Calculated properties

a mean-field microkinetic model on optB88-vdW//rev-vdW-DF2 (worse than guessing on published processes) predicts that thermal ALD of Ir on Ir(111) from Ir(C2H4)2(acac), then O2, then NH3 (doses: 10 Pa for 2 s then 100 Pa for 10 s then 100 Pa for 10 s, with 5 s purges, acac: acetylacetonate) (remark: this model missed its lab check; the model has no sink for the precursor's carbon, so any that stays limits growth; self-limited growth, with solid C favoured) has a net GPC (Ir, 200 °C) of 2.1 atoms/nm².